| formula | symmetry | case | theory | remark | result |
|---|---|---|---|---|---|
| Zr8Co2CuNi | P422 | - | EAM (force field) | - | elastic constant C44 51.26 GPa; ν (Hill average) 0.371; isotropic aggregate V_P 4.796 km/s; v_t (polycrystal) 2.169 km/s; Debye temperature (elastic) 277.5 K |
| TiAu2Cu | P4mm | - | MS2 | - | DOS within ~0.2 eV of E_F 0.632 states/eV per atom; average Fermi velocity 3.214 10⁵ m/s; spin polarization around the Fermi energy 28.64 %; largest atomic spin magnetic moment 0.515 Bohr magnetons |
| InGa2BAs4 | Cm | - | r2SCAN+D3(BJ)-ATM+SOC | - | formation energy from the elements -0.18 eV atom⁻¹ |
| AlB2-type CrB2 | P6/mmm | +2.25% biaxial strain in the (11-20) plane, other dimensions held | DFT (r2SCAN) | without LO-TO splitting | maximum zone-center phonon frequency (no LO-TO splitting) 872 cm-1 |